Calculated properties

Task: estimate the r2SCAN+rVV10 result for Rb3KI4 [P2/c].
Answer: 4p orbital population per Rb atom (occupied states) 6.0, occupied Rb 4p band center relative to the valence band maximum -9.37 eV, 3p orbital population per K atom (occupied states) 6.0, occupied K 3p band center relative to the valence band maximum -12.29 eV, 5p orbital population per I atom (occupied states) 5.7 and occupied I 5p band center relative to the valence band maximum -0.48 eV

Task: estimate the r2SCAN+rVV10 result for Cs2MnSe3 [Cmcm].
Answer: calculated E_gap 0.00 eV

Task: estimate the r2SCAN result for Sc2Zr4In3 [C2/m] (remark: metallic, and in good metals electrons carry most of the heat).
Answer: bulk-to-shear modulus ratio 2.67, speed of sound (longitudinal) 4.42 km/s, transverse elastic wave velocity vt 2.21 km/s, mean sound velocity vm 2.48 km/s, TD 261 K and minimum lattice thermal conductivity 0.61 W m-1 K-1

Q: What does r2SCAN+rVV10 shifted to the HSE06 gap give for BSe2 [P2_1/c]?
A: The long-wavelength index of refraction is 2.33, the electronic contribution to the dielectric constant is 5.42, the optical constant n at 589 nm is 2.48, the birefringence in the long-wavelength limit is 0.785, the birefringence at 589 nm is 0.943 and the photon energy at which the direct absorption coefficient reaches 1 μm⁻¹ is 3.05 eV.

Q: What does r2SCAN give for Cr5P4 [I4/m]?
A: The slope of ln(magnetic moment) vs. ln(volume) is 1.59 and the bulk modulus (K) is 64.4 GPa.

Q: What does r2SCAN give for Cs2Np2(PO4)F7 [P21/c]?
A: The modulus of the Np atomic spin moment with SO coupling is 2.46 Bohr magnetons and the spin contribution to the total magnetic moment with SOC is 5.74 μB per formula unit.

Q: What does r2SCAN give for NaErGeO4 [Pnma]?
A: The ΔE(VB1–VB2) is 0.00 eV.

Q: What does r2SCAN give for Ta5Nb4Pd2 [C2/m]?
A: The volume-specific absorption cross-section σ_abs/V of a small sphere in H₂O (400–700 nm) is 13 μm²/μm³ and the volume-specific absorption cross-section σ_abs/V of a small sphere in H₂O (700–1350 nm) is 3.3 μm²/μm³.